Simulation summary

DFT (r2SCAN) run on Al4 Au1 Co1 Y2 [Amm2] finished: Re(ε) at 633 nm = 0.57, ε_2 at 633 nm = 24